Crystal & Space group & Case & Theory & Result & measured \\
\hline
intermetallic Sr$_2$Au$_3$AgAl$_4$ & C222, No. 21 & gallium-for-aluminum substitution (site 3 of 3), 1 in 12 & r2SCAN & length of lattice vector a 6.297 angstrom; unit cell dimension b 6.309 angstrom; c 10.73 angstrom; mean distance between the dopant and its 5 nearest neighbours 2.647 angstrom; ΔV$_{atom}$/V$_{atom}$ 0.003 % & - \\
intermetallic Cr$_2$Co$_3$Ni$_3$ & Pmmm, No. 47 & - & r2SCAN & length of lattice vector a 3.482 angstrom; unit cell dimension b 3.503 angstrom; c 7.205 angstrom & - \\
Nb5Se4 & I4/m & - & r2SCAN & length of lattice vector a 9.939 angstrom; c 3.454 angstrom; ρ 7.596 g/cc; nearest-neighbor distance averaged over all atoms 2.641 angstrom; smallest interatomic separation 2.615 angstrom & a = 9.868, c = 3.447 Å (Ti5Te4 type, single crystal, single-crystal X-ray diffraction) \\
Hf$_2$SSe$_5$Sn & Cm, No. 8 & antimony-for-selenium substitution (site 3 of 3), 1 in 30 & r2SCAN+D3(BJ) & length of lattice vector a 6.569 angstrom; unit cell dimension b 11.48 angstrom; c 6.177 angstrom; mean distance between the dopant and its 3 nearest neighbours 2.583 angstrom; ΔV$_{atom}$/V$_{atom}$ 1.469 % & - \\